Task: estimate the DD-r2SCAN result for a Cu-for-Hf substitution in monoclinic hafnia in P2_1/c, No. 14 (net spin moment: 1 μB for charge 0, 2 μB for charge -1, metastable defect configuration for charge -1) (remark: the same atoms are lower as another defect; such values missed their lab check).
Answer: emission width at 0 K (electron capture at charge 0) 0.58 eV

Q: What does HISS give for interstitial Ir in alpha-Al2O3 in R-3c (net spin 0 μB at charge +3 and 1 μB at charge +2, in a metastable form at charge +3) (remark: the same atoms are lower as another defect; such values missed their lab check)?
A: The emission width at 0 K (hole capture at charge +2) is 0.87 eV.